At the DFT-HSE06 level, the Hf_Al–Ge_Al center in wurtzite aluminum nitride (charge +1, spin 1/2, about C1 symmetry, nucleus: Al with 4 N at 1.87 to 1.90 Å, 3.15 Å from the atom with the most spin) (remark: this charge is never the stable one; the isotropic part lacks core polarization) shows a ²⁷Al isotropic hyperfine coupling constant of 18.4 MHz and an axial part b of the aluminum-27 hyperfine interaction (A∥ = A_iso + 2b) of 1.47 MHz. At the DFT-HSE06 level, Moᵢ in α-alumina (charge +1, spin 1/2, about Ci symmetry, nucleus: Al with 6 O at 1.84 to 1.98 Å, 3.69 Å from the atom with the most spin, mean of 2 alike) (remark: the isotropic part lacks core polarization) shows a ²⁷Al isotropic hyperfine coupling constant of 3.13 MHz and an axial part b of the aluminum-27 hyperfine interaction (A∥ = A_iso + 2b) of 0.55 MHz.